DFT results

YVO4 (I41/amd), neutral V vacancy, 36-atom cell, from the pure elements
functional: r2SCAN
E_form: 13.35 eV

AgInLi2 (No. 216), neutral antisite indium on the silver sublattice, 32 atoms per supercell, pure elements as reference
functional: PET-OMAD-S (machine-learned potential)
E_form: -0.22 eV

Al6P5N (P31m), neutral Al vacancy (site 1 of 3), 36-atom cell, from the pure elements
functional: PBEsol
remark: doubtful
E_form: 5.18 eV

GaSb (No. 156), neutral hydrogen interstitial, 36-atom supercell, Sb-rich conditions
functional: PBE
remark: doubtful: it includes the strain energy of another functional's geometry
E_form: 1.24 eV